Simulation summary

formula, space group, case, theory, result
tetragonal Mn9Co3O16, P-4m2, -, r2SCAN, largest spin moment on one atom 4.400 μB
cubic Ca3Cu8, Im-3m, -, MACE-MPA-0 (machine-learned potential), longitudinal speed of sound in a polycrystal 4.333 km/s; transverse speed of sound in a polycrystal 2.373 km/s; elastic Debye temperature 304.5 K
tetragonal WGeSi, I4mm, -, PBEsol, formation energy -0.22 eV/atom
Sc2AlGaN4, Pmmm, -, PBE, theoretical band gap 0.53 eV
monoclinic ZrPtSe4, P2/m, shear strain of +3.38% between the [001] and [010] directions, PBE+D3(BJ), mean distance to the nearest neighbour 2.582 Å; shortest distance from Zr to its first shell of neighbours 2.663 Å; longest distance from Zr to its first shell of neighbours 2.693 Å
GeO, -, sheet, PBE, ionization potential 5.47 eV
monoclinic ordered MoSi0.5Ge1.5, Pm, "(001) biaxial strain, ε = +3%", PET-OMat-S (machine-learned potential), volume 16.3 Å³/atom
orthorhombic ordered Mg0.75Zn0.25O, Cmmm, -, PBE, lowest optical phonon at the zone centre (negative if imaginary) 151.7 cm⁻¹; mean electronic relative permittivity 3.606